Simulation summary

When CaLaAu2 (Amm2, no. 38) is calculated with DFT (r2SCAN), the Drude plasma energy ħΩ_p is 4.01 eV, the √⟨v_F²⟩ is 4.76 ×10⁵ m/s, the product of electrical resistivity ρ and carrier mean free path λ is 15.6 ×10⁻¹⁶ Ω m², the ħω_p,min is 2.66 eV, the largest principal plasma frequency is 4.97 eV and the ρ0λ along the best axis is 10.5 ×10⁻¹⁶ Ω m².

We ran r²SCAN with spin–orbit coupling on Ag3PO4 (Pmn21, no. 31) and found that its energy separation of the spin-split valence bands is 0.00 meV and its magnitude of the conduction-band spin splitting is 0.00 meV.